θ-aluminium oxide, pair made of a Hf-on-Al substitution and a H interstitial defect (Hf<sub>Al</sub>–H<sub>i</sub>), charge -1, spin 1/2, on the Al site with 6 O at a mean 1.93 Å, about Cs symmetry, nucleus: Al with 4 O at 1.77 to 1.86 Å, 2.88 Å from the atom with the most spin by DD-PBE0 on HSE06 geometries -> ²⁷Al C<sub>Q</sub> -4.83 MHz, atomic spin population (Voronoi partitioning) 0.199 electrons
amorphous InGaO_x (In/Ga = 3/1), O atom (neighbours Ga at 1.86 Å (which has 4 O), In at 2.05 Å (4 O), In at 2.37 Å (6 O); 2.42 Å from the defect) at an O vacancy (charge 0; the missing O was bonded to 2 In and 1 Ga; nearest metals In at 1.6 Å, Ga at 1.6 Å, In at 2.3 Å, In at 3.2 Å and Ga at 3.5 Å) by r2SCAN ΔSCF (remark: not checked against measurements; a learned potential made the glass) -> oxygen 1s core-level binding energy minus its mean value in the film without defects 0.23 eV
a-InGaZnO<sub>4</sub> with 6.9 surface OH sites per nm², band of the Si-H stretch of SiH2 bonded to N and O (the lower in wavenumber of 2 such; one mode per cell) at the reacting site before the step O-H* + O-SiH2(NEt2)* → (O)2SiH2* + HNEt2 (earlier: SiH2(NEt2)2 binds at O-H and loses NEt2 as HNEt2), cell area 1.2 nm² by r2SCAN+rVV10 (remark: such values missed their lab check in r2SCAN+rVV10; one small patch, and a learned potential made the glass) -> harmonic frequency 2127 cm-1, anharmonic frequency (Morse estimate) 2048 cm-1, ω<sub>harm</sub> (D in place of H) 1527 cm-1
hydrolysis of the Si–N bond in the SiCN cluster model SiF<sub>3</sub>-NHSi(CH<sub>3</sub>)<sub>3</sub> by H2O in aqueous solution, pure water, 3 explicit water molecules added, via the associative pathway by r2SCAN-D4/SMD//B3LYP-D4 (remark: this method missed its lab check) -> relative Gibbs energy of the pre-reactive complex (25 °C, separated reactants as zero) 19.7 kJ mol⁻¹, activation free energy from the separated reactants to the first transition state (Si–O bond formation) at 25 °C 25.2 kJ mol⁻¹, G<sub>rel</sub> of the 1st intermediate (adduct, T = 25 °C, referenced to separated reactants) 12.1 kJ mol⁻¹, ΔG(separated reactants → adduct Int2) at 25 °C 14.6 kJ mol⁻¹, relative Gibbs energy of intermediate 3 (adduct, 25 °C, separated reactants = 0) -26.2 kJ mol⁻¹, ΔG of the product complex vs. separated reactants (25 °C) -65.4 kJ mol⁻¹
hydroxylated monoclinic-phase HfO<sub>2</sub>(-111) at 2.3 terminal plus 2.3 bridging OH per nm², reaction O-H* + GeCl4 → O-GeCl3* + HCl (first ligand exchange), 1.31 nm² supercell by rev-vdW-DF2//r2SCAN+rVV10 (remark: not checked against measurements; other bonds change too) -> energy of the separated products relative to the separated reactants -0.21 eV, reaction energy from isolated reactants to adsorbed products (before desorption) -0.81 eV, E<sub>des</sub> of the gas-phase product 0.59 eV
beta-silicon nitride, Pt interstitial defect (Pt<sub>i</sub>), uncharged defects, concentration 1×10^20 cm^-3 by PBEsol (partly with r2SCAN force constants) + T-matrix and Boltzmann transport (remark: the same calculation in r2SCAN missed its lab check; the change in the bonds probably reaches beyond the atoms calculated; this method makes the pure crystal's conductivity far too high) -> mean phonon-defect scattering rate at 2 THz (force-constant perturbation only) 0.29 ns⁻¹, mean phonon-defect scattering rate at 3 THz (force-constant perturbation only) 4.5 ns⁻¹, mean phonon-defect scattering rate at 4 THz (force-constant perturbation only) 12 ns⁻¹, mean phonon-defect scattering rate at 6 THz (force-constant perturbation only) 96 ns⁻¹, mean phonon-defect scattering rate at 8 THz (force-constant perturbation only) 92 ns⁻¹, mean phonon-defect scattering rate at 12 THz (force-constant perturbation only) 110 ns⁻¹
zinc-blende indium(III) phosphide [F-43m], Rh-on-In substitution (RhIn), most stable configuration of each charge state by DD-r2SCAN -> isotropic elastic dipole in charge state -1 with the Fermi level at the VBM (positive for lattice expansion) -6.2 eV
Al(CH3)2Cl adsorbed on Al-terminated θ-CuAl2(001) precovered with 6.8 I per nm², 1.46 nm² cell by RPBE//rev-vdW-DF2 (remark: the same calculation in rev-vdW-DF2 missed its lab check on clean surfaces; it binds differently on the clean surface) -> E<sub>ads</sub> − E<sub>ads</sub>(clean surface), positive if weaker 0.65 eV
oxygen vacancy in amorphous In–La–O (In:La = 5:1), avg. over sites by HSE06 (remark: a learned potential made the glass; probably too shallow; leaves out levels buried in the valence band, so may be too shallow; some of its traps are shallow in r2SCAN, and may ionise in a larger cell) -> filled Kohn-Sham defect level relative to the conduction band minimum, charge 0 -1.02 eV
dissociation of adsorbed SiH<sub>3</sub>Cl into adsorbed SiH<sub>2</sub>Cl and H on the Si-terminated C54-TiSi<sub>2</sub>(111) surface precovered with 3.7 N(CH<sub>3</sub>)<sub>2</sub>/nm², surface cell area 1.36 nm² by harmonic transition-state theory on RPBE//rev-vdW-DF2 (remark: any barrier to entering the layer is left out; no saddle, as the path falls straight to the products) -> log10 of the probability of reaction per impinging gas molecule at 300 °C, provided the layer does not block it -13.0
Hf0.5Zr0.5O2/SiO2 on Si(001), Hf atom (bonded to 1 H at 2.00 Å and 6 O at 2.06 to 2.28 Å; bonded to the added H; 4.8 Å into the amorphous Hf0.5Zr0.5O2 from the SiO2/Hf0.5Zr0.5O2 interface nearest the channel's upper face) at interstitial H (charge -1; 4.4 Å into the amorphous Hf0.5Zr0.5O2 from the SiO2/Hf0.5Zr0.5O2 interface nearest the channel's lower face) in a stack by r2SCAN ΔSCF on HSE06 geometries (remark: atoms' shifts narrowly missed their lab check; one small model of the interface; includes a wider rearrangement of the stack; without the defect, a final state kept from drawing electrons into an empty level; a final state kept from drawing electrons into an empty level; the frozen core made Hf's shifts 21% too large in test molecules; not converged with the cell's size) -> Hf 4f core-level shift relative to the same atom in the defect-free structure -0.45 eV
HfO<sub>2</sub> in the monoclinic P21/c structure, Sr content 3.12% of cation sites, oxygen-vacancy content 1.56% compensating and 3.12% uncompensated, per oxygen site, σ = 0, single SQS configuration, Hf<sub>31</sub>SrO<sub>61</sub> by r2SCAN+rVV10 -> CN_eff(Sr) 5.1, average first-shell bond length of Sr 2.444 angstrom, CN_eff(Hf) 6.4, average first-shell bond length of Hf 2.121 angstrom, CN_eff(O) 3.4, average first-shell bond length of O 2.124 angstrom
wurtzite aluminum nitride [P6<sub>3</sub>mc], pair made of a Hf-on-Al substitution and a Ti-on-Al substitution (HfAl–TiAl), charge +1, spin 1/2, about Cs symmetry, nucleus: Al with 4 N at 1.87 to 1.90 Å, 3.17 Å from the atom with the most spin, mean of 2 alike by r2SCAN on HSE06 geometries (remark: the isotropic part lacks core polarization) -> ²⁷Al isotropic hyperfine coupling constant 9.92 MHz, ²⁷Al dipolar hyperfine coupling b (A<sub>∥</sub> = a<sub>iso</sub> + 2b) 0.89 MHz
amorphous mixed oxide of indium, gallium and zinc in the atomic proportions 5:1:3, Zn atom (bonded to 4 O at 1.94 to 2.04 Å), undefected host, quenched structure no. 6 by r2SCAN (remark: such values missed their lab check; a learned potential made the glass) -> nuclear quadrupole coupling constant C_Q of ⁶⁷Zn 18.5 MHz, η<sub>Q</sub> 0.41
vanadium disilicide [P6<sub>2</sub>22], self-supporting film (orientation (0001), thickness 2.32 nm), 11 atomic layers thick, [10-10] transport direction, T = 300 K by PBEsol on rescaled r2SCAN geometries (remark: not checked against measurements) -> width-normalised ballistic conductance for a chemical potential shift of -0.2 eV 9.82 G₀/nm, width-normalised ballistic conductance for a chemical potential shift of -0.1 eV 9.84 G₀/nm, width-normalised ballistic conductance for a chemical potential shift of +0.1 eV 10.1 G₀/nm, width-normalised ballistic conductance for a chemical potential shift of +0.2 eV 8.54 G₀/nm
amorphous GaZnO_x (Ga/Zn = 1/5), O atom (neighbours Ga at 1.79 Å (which has 4 O), Zn at 1.89 Å (3 O), Zn at 1.97 Å (4 O); 3.08 Å from the defect) at an O vacancy holding one H (charge 0; as H on metal; the missing O was bonded to 4 Zn; nearest metals Zn at 1.9 Å, Zn at 2.0 Å, Zn at 2.1 Å, Zn at 2.4 Å and Zn at 3.6 Å) by r2SCAN (remark: not checked against measurements; a learned potential made the glass; this form is never the stable one in HSE06) -> oxygen-17 isotropic hyperfine coupling (HFC) -40.0 MHz, principal ¹⁷O HFCC (smallest in magnitude) -29.4 MHz, principal ¹⁷O hyperfine coupling constant of intermediate magnitude -29.6 MHz, largest-magnitude principal value of the ¹⁷O hyperfine tensor -60.9 MHz
Si<sub>0.5</sub>Ge<sub>0.5</sub>(100)-(2×1):H surface with one H bonded to each dimer atom, recoil ejection of H from the surface, highest-lying H (1 H-Ge bond to the surface) kicked 25° from the outward normal at a random open azimuth, 1.22 nm² in-plane cell, 0 K by r2SCAN -> d(H–Ge) for the bond to the surface before the kick 1.54 angstrom, initial Bader charge of the H recoil atom -0.28 e
rutile SnO<sub>2</sub>(110) hydroxylated to 4.7 terminal OH and 4.7 bridging OH per nm², F atom (in C2F3O2; bonded to C; one of 3 alike) of the adsorbed product of the step OH* + CF3COOH → O2CCF3* + H2O, adsorbate coverage of 0.78 per nm² by r2SCAN ΔSCF on r2SCAN+rVV10 geometries (remark: its lab check passed, but had no case like this; the product may have lower forms) -> F 1s binding energy (referenced to the vacuum level of the adsorbate-free surface, calibrated to one measured line) 693.05 eV
4H-silicon carbide [P6<sub>3</sub>mc], pair made of a Ti-on-Si substitution and a vacancy on the Si sublattice (TiSi–VSi), hk configuration on Si sites, total magnetic moment 3 μ_B for q = -1 and 2 μ_B for q = -2 by r2SCAN (remark: the same atoms are lower as another defect; the spin is unsure; such barriers missed their lab check, and real ones can be far lower) -> classical electron trapping barrier from configuration-coordinate potential energy curves, defect charge -1 before capture 0.50 eV, ΔE<sub>b</sub> for e⁻ capture (Marcus), initial charge state -1 0.31 eV, classical hole-capture energy barrier from the crossing of the configuration-coordinate curves, initial charge -2 2.15 eV, Marcus hole-capture barrier, q = -2 2.03 eV
CoCl<sub>2</sub>* + H* → CoCl* + HCl* on Si-terminated CoSi<sub>2</sub>(111) with a H precoverage of 10.8 per nm², surface cell area 1.12 nm² by harmonic transition-state theory on rev-vdW-DF2 (remark: this method missed its lab check on clean surfaces' barriers; the layer rearranges into a higher form than its reference, and a lower one may exist; the barrier may be too low, as DFT didn't follow the whole path) -> log10 of the forward rate constant in s⁻¹ at 200 °C, per site at unit coverages -1.4, log10 of the forward rate constant in s⁻¹ at 300 °C, per site at unit coverages 1.2, log10 of the forward rate constant in s⁻¹ at 400 °C, per site at unit coverages 3.1, base-10 logarithm of the per-site reverse rate constant in s⁻¹ at 300 °C and unit coverages 8.1
the reaction Ni(CH2CHCH2)(Cp)* → Ni(cyclo[CCHCHCHCH])(CH2CHCH2)* + H* on Al/Ni-terminated NiAl(110) precovered with 12.8 Al per nm², 0.94 nm² cell by r2SCAN+rVV10//rev-vdW-DF2 (remark: the same calculation in rev-vdW-DF2 missed its lab check on clean surfaces' barriers; the surface itself rearranges; a lower path, on which other bonds change too, may exist) -> forward activation barrier from the adsorbed reactant 2.26 eV, transition-state energy relative to the gas-phase reactant 0.30 eV
single C atom inserted into amorphous Ru<sub>80</sub>P<sub>20</sub>, in a single cell, highest saddle point of the easiest unbounded migration path, Ru neighbours at 1.87, 1.88, 2.03, 2.05 Å, ZPE-uncorrected by r2SCAN (remark: not checked against measurements; for H in metallic glasses such barriers are mostly above the measured ones; a learned potential made the glass) -> apparent activation energy of permeation per atom, diamond reference 1.98 eV, diffusion activation energy E<sub>D</sub> 1.28 eV
monoclinic gallia, pair made of a Fe-on-Ga substitution and a Li-on-Ga substitution (FeGa–LiGa), charge -1, spin 2, on the Ga site with 4 O at a mean 1.84 Å and the Ga site with 6 O at a mean 2.00 Å, about C1 symmetry, nucleus: Ga with 6 O at 1.93 to 2.07 Å, 3.03 Å from the atom with the most spin by PBEsol on HSE06 geometries -> nuclear quadrupole coupling constant (NQCC) of gallium-69 18.3 MHz, atomic spin population (Voronoi partitioning) 0.011 electrons
gaseous W(CO)4(thf), name: tetracarbonyl(tetrahydrofuran)tungsten by binary-encounter-Bethe (BEB) theory on G0W0 levels//ωB97X-D3(BJ) (remark: not checked against measurements) -> σ<sub>max</sub> (total electron-impact ionization) 31.6 Å², E(σ<sub>max</sub>) for electron-impact ionization 80 eV
Ir(100) slab, initially bare, with Br surface coverage of 0.9 atoms per square nanometre, 1.18 nm² surface cell by r2SCAN+rVV10 (remark: this method missed its lab check on level shifts) -> work function 5.42 eV, modification-induced work function change, ΔΦ -0.32 eV
reaction Hf(CH3O)(MeCp)2* → Hf(CH3O)(MeCp)* + (MeCp)* on Hf/N-terminated HfN(100) by rev-vdW-DF2 (remark: this method missed its lab check; only an estimate, as no saddle converged) -> forward activation barrier from the adsorbed reactant 0.23 eV
glassy HfAl<sub>2</sub>O<sub>5</sub>, one Ar atom, at one cell's bottleneck, in a ring of 4 Al, 1 Hf and 5 O atoms, centred 1.84 Å from the nearest atom of the undisturbed glass, closest contact Ar to O 2.38 Å by PBE0-D3(BJ) on r2SCAN+rVV10 geometries (remark: not checked against measurements; a learned potential made the glass) -> energy barrier for permeation from the gas phase to the highest saddle point on the most favourable path through the glass 4.63 eV
H at an interstitial site in amorphous In-Ti oxide (In:Ti = 5:1 at. ratio), E<sub>F</sub> − E<sub>CBM</sub> = 0, Δμ = 0 with respect to ½H<sub>2</sub> by HSE06 (relaxed in HSE06) (remark: a learned potential made the glass; not checked against measurements; single trapped electrons weren't searched, and may be lower in hybrids; some of its traps are shallow in r2SCAN, and may ionise in a larger cell) -> root-mean-square deviation of the formation energy from its site average, charge -1 0.39 eV
amorphous GaZnO_x (Ga/Zn = 1/2), Zn atom (with a share of the trapped electrons; neighbours O at 1.97, 2.02 and 2.18 Å; nearest metal Zn at 2.45 Å; 1.6 Å from the defect) at an O vacancy with one H 3.9 Å away (charge -1; as H on metal; the missing O was bonded to 1 Ga and 3 Zn; the metals nearest to the vacant site are Zn at 1.5 Å, Zn at 1.6 Å, Zn at 1.8 Å, Zn at 2.0 Å and Zn at 3.3 Å) by LAK ΔSCF on r2SCAN geometries (remark: not checked against measurements; a learned potential made the glass; metals trap two of the electrons, and in HSE06 such forms are almost never as stable as charge +1; without the cell's charged background, about 0.2 eV higher per unit of positive charge) -> zinc 2p core-level binding energy minus its mean value in the film without defects 0.22 eV
1T-PtSe<sub>2</sub>-monolayer-supported Bi6 cluster, lowest-lying isomer found, unreacted with the support by PBEsol (remark: the same calculation in r2SCAN+rVV10 missed its lab check) -> binding energy per atom relative to isolated adatoms (positive = bound) 1.67 eV, energy cost of splitting off one atom as an isolated adatom 2.07 eV, binding energy per atom relative to free atoms (positive = bound) 2.55 eV, energy required to break up into separate 4- and 2-atom clusters on the surface 1.44 eV, energy required to break up into separate 3- and 3-atom clusters on the surface 2.04 eV
thermal ALD of ZrSi2 on Si-terminated ZrSi2(021) (axes c < a < b) from Zr(CH3)2Cp2, then SiHCl3, then H2, doses: 10 Pa for 2 s then 100 Pa for 10 s then 100 Pa for 10 s, with 5 s purges by a mean-field microkinetic model on rev-vdW-DF2 (worse than guessing on published processes) (remark: this model missed its lab check; the model has no sink for the precursor's carbon, so any that stays limits growth; some by-products' volatility is assumed; saturation is unsure, as dense layers rebuild the surface; no growth of ZrSi2, with solid C favoured; that may be false, as this functional puts deposition too far uphill) -> net number of Si atoms deposited per unit area per cycle at 200 °C -0.036 atoms/nm², net number of Zr atoms deposited per unit area per cycle at 200 °C 0.00 atoms/nm²
Si-terminated HfSi(210) (lattice constants b < c < a) with adsorbed Hf(CH<sub>3</sub>NCH<sub>2</sub>) by rev-vdW-DF2 (remark: this method missed its lab check) -> formation energy relative to Hf(s), CH<sub>4</sub>(g), NH<sub>3</sub>(g) and H<sub>2</sub>(g) 1.83 eV